B-Ta2O5 [C2/c], C on Ta's site by G₀W₀@r2SCAN + r2SCAN relaxation energies (remark: the host's gap is unsure; the carriers probably lie mostly on the host's atoms; not converged with the cell's size; not checked against measurements) → triple donor level (3+/2+) above Ev 1.46 eV
gas-phase reaction Mo2I8 → 2 MoI4 by RPBE//PBE0-D3(BJ) (remark: not checked against measurements; a ground state's spin is unsure) → enthalpy change of dissociation at 298 K -27.7 kJ mol⁻¹
amorphous GaZnO_x (Ga/Zn = 1/5), Ga atom (bonded to 4 O; 3.86 Å from the defect) at an O vacancy holding two H (charge +2; as one H on metal and a hydroxyl; the missing O was bonded to 4 Zn; nearest metals Zn at 2.1 Å, Zn at 2.2 Å, Zn at 2.3 Å, Zn at 2.8 Å and Zn at 3.7 Å) by r2SCAN meta-GGA (remark: such values missed their lab check; a learned potential made the glass) → ⁷¹Ga QCC (C_Q) -16.5 MHz, asymmetry parameter η of the electric field gradient tensor 0.86
gallium phosphide, interstitial Al atom, most stable configuration on the diffusion path by HSE06 hybrid DFT (remark: not checked against measurements) → Ω_rel for q = +3 with EF at the valence-band maximum 22.6 Å^3, relaxation volume at charge +3, Fermi level at the bottom of the conduction band 13.0 Å^3